Simulation summary

Within r2SCAN+rVV10, the band of the Mo-O stretch of O bonded to Mo (one mode per cell) at the reacting site after the step MoO2Cl* → MoO2* + Cl* (earlier: MoO2Cl2 dissociates at its bond to Cl) on clean (100) face of germanium with p(2×2)-ordered buckled dimers (1.3 nm² cell) (remark: the product may have lower forms) is found to have an avg. bond length (stretching bonds) of 1.690 Å and a Cartesian IFC between the bonded atoms in the bond direction of 44.5 eV/Å².

The band of the Hf-O stretch of OH bonded to Hf (mixed with the bend of OH bonded to Hf; the 3rd highest in wavenumber of 3 such; 2 modes per cell) at the reacting site before the step Hf-O-H* + SiH(NMe2)3 → Hf-O-SiH(NMe2)2* + HNMe2 (earlier: HfCl4 binds at O-H and loses Cl as HCl, then H2O replaces the grafted group's Cl with OH, releasing HCl (three times)) on α-cristobalite SiO<sub>2</sub>(101) with a single-silanol density of 4.9 nm⁻² (1.6 nm² cell) was studied in r2SCAN+rVV10, where its avg. bond length (stretching bonds) equals 2.016 Å, its Cartesian IFC between the bonded atoms in the bond direction equals 15.1 eV/Å² and its portion of the band attributable to the stated motion equals 61 %.

Within r2SCAN+rVV10, the band of the C-O stretch of O bonded to C and three Mo (one mode per cell) at the reacting site after the step W(CO)6 → W(CO)5* + CO* on bare Mo(110) (1.1 nm² cell) (remark: the product may have lower forms) is found to have an avg. bond length (stretching bonds) of 1.348 Å and a Cartesian IFC between the bonded atoms in the bond direction of 23.8 eV/Å².

The band of the symmetric N-H stretch of hydrogen-bonded NH2 bonded to Hf and Si (one mode per cell) at the reacting site before the step N-H* + N-HfCl3* → (N)2HfCl2* + HCl (earlier: HfCl4 binds at N-H and loses Cl as HCl) on (0001)-oriented β-Si<sub>3</sub>N<sub>4</sub> with 6.0 NH<sub>2</sub> and 6.0 NH surface species per nm² (1.5 nm² cell) was studied in rev-vdW-DF2, where its avg. bond length (stretching bonds) equals 1.031 Å.

The band of the antisymmetric N-C stretch of CH3 bonded to N (mixed with the rock of CH3 bonded to N; the higher in wavenumber of 2 such; 2 modes per cell) at the reacting site after the step Hf(NMe2)4 → Hf(NMe2)3* + NMe2* on p(2×2)-O on Ru(0001) at a quarter monolayer in hcp hollows (1.0 nm² cell) was studied in r2SCAN+rVV10 (remark: the product may have lower forms), where its avg. bond length (stretching bonds) equals 1.450 Å, its Cartesian IFC between the bonded atoms in the bond direction equals 19.7 eV/Å² and its portion of the band attributable to the stated motion equals 73 %.

The band of the Mo-F stretch of F bonded to Mo (the lower in wavenumber of 2 such; one mode per cell) at the reacting site after the step O-H* + MoF6 → O-MoF5* + HF on hydroxylated α-Al<sub>2</sub>O<sub>3</sub>(0001) (15.3 bridging OH/nm²) (1.4 nm² cell) was studied in DFT-PBEsol (remark: the product may have lower forms), where its avg. bond length (stretching bonds) equals 1.896 Å.

Within r2SCAN+rVV10, the band of the O-H stretch of hydrogen-bonded OH bonded to In and Zr (one mode per cell) at the reacting site after the step O-ZrCl3* + H2O → O-ZrCl2(OH)* + HCl (earlier: ZrCl4 binds at O-H and loses Cl as HCl) on amorphous InGaZnO<sub>4</sub> surface carrying 6.9 × 10¹⁴ OH/cm² (1.2 nm² cell) (remark: one small patch, and a learned potential made the glass; other bonds also changed, which the equation doesn't show; the product may have lower forms) is found to have an avg. bond length (stretching bonds) of 0.999 Å, a Cartesian IFC between the bonded atoms in the bond direction of 32.1 eV/Å² and a hydrogen-to-oxygen distance in the hydrogen bond of 1.60 Å.

The band of the antisymmetric Ge-H stretch of GeH2 bonded to Ge (one mode per cell) at the reacting site after the step Ge2H6(g) → Ge2H5* + H* (at neighbouring atoms of two dimers in one row (bare Si and bare Ge)) on clean (2 × 1) Si(001) surface (2.4 nm² cell) was studied in rev-vdW-DF2 (remark: the product may have lower forms), where its avg. bond length (stretching bonds) equals 1.539 Å.

Within DFT-PBEsol, the band of the C-H stretch of CH3 bonded to two Rh (the lower in wavenumber of 2 such; one mode per cell) at the reacting site after the step OMe* → O* + CH3* (earlier: OMe is adsorbed alone) on bare Rh(111) (1.0 nm² cell) (remark: the product may have lower forms) is found to have an avg. bond length (stretching bonds) of 1.173 Å.

The band of the C-O stretch of CO bonded to three Cu (one mode per cell) at the reacting site after the step Mo(CO)6 → Mo(CO)5* + CO* on adsorbate-free Cu(111) (0.9 nm² cell) was studied in rev-vdW-DF2 (remark: the product may have lower forms), where its avg. bond length (stretching bonds) equals 1.174 Å.

Within DFT-PBEsol, the band of the symmetric Mo-N stretch of N bonded to three Ga and Mo (mixed with the Ga-N stretch of N bonded to three Ga and Mo; one mode per cell) at the reacting site after the step MoO2Cl2 → MoO2Cl* + Cl* on bare GaN(10-10) (1.0 nm² cell) (remark: the product may have lower forms) is found to have an avg. bond length (stretching bonds) of 2.008 Å.

Within DFT-PBEsol, the band of the antisymmetric Mo-O stretch of O bonded to Hf and Mo (mixed with the bend of OH bonded to two Hf; the lower in wavenumber of 2 such; one mode per cell) at the reacting site after the step O-H* + O-MoO2Cl* → (O)2MoO2* + HCl (earlier: MoO2Cl2 binds at O-H and loses Cl as HCl) on hydroxylated monoclinic HfO2(-111), with 2.3 terminal OH and 2.3 bridging OH per nm² (1.3 nm² cell) (remark: other bonds also changed, which the equation doesn't show; the product may have lower forms) is found to have an avg. bond length (stretching bonds) of 1.822 Å.

The band of the antisymmetric Hf-O stretch of O bonded to Hf and Zr (mixed with the Zr-O stretch of O bonded to Hf and Zr; antisymmetric Zr-O stretch of O bonded to Hf and three Zr; 2 modes per cell) at the reacting site after the step O-H* + O-HfCl3* → (O)2HfCl2* + HCl (earlier: HfCl4 binds at O-H and loses Cl as HCl) on hydroxylated monoclinic ZrO2(-111), with 4.5 bridging OH per nm² (1.3 nm² cell) was studied in DFT-PBEsol (remark: the product may have lower forms), where its avg. bond length (stretching bonds) equals 1.986 Å.

Within rev-vdW-DF2, the band of the antisymmetric Sn-O stretch of O bonded to Hf and three Sn (the higher in wavenumber of 2 such; one mode per cell) at the reacting site after the step HfCl4 → HfCl3* + Cl* on bare rutile SnO<sub>2</sub>(110) (1.3 nm² cell) (remark: the product may have lower forms) is found to have an avg. bond length (stretching bonds) of 2.136 Å.

Within r2SCAN+rVV10, the band of the Ir-C stretch of CH2 bonded to C and Ir (one mode per cell) at the reacting site after the step Ru(EtCp)2 → C14H17Ru* + H* (Ru(EtCp)2 dissociates at a C-H bond of an ethyl's CH3) on Ir(111), with a quarter layer of O in fcc hollows (2×2) (1.0 nm² cell) (remark: the product may have lower forms) is found to have an avg. bond length (stretching bonds) of 2.120 Å, a Cartesian IFC between the bonded atoms in the bond direction of 6.4 eV/Å² and a portion of the band attributable to the stated motion of 51 %.

The band of the Si-O stretch of OH bonded to Si (the lower in wavenumber of 2 such; 6 modes per cell) at the reacting site before the step O-H* + Hf(NMe2)4 → O-Hf(NMe2)3* + HNMe2 on OH-terminated 4H-SiC(0001) (one OH per surface Si atom) (1.0 nm² cell) was studied in r2SCAN+rVV10 (remark: an idealized termination), where its avg. bond length (stretching bonds) equals 1.654 Å and its Cartesian IFC between the bonded atoms in the bond direction equals 23.4 eV/Å².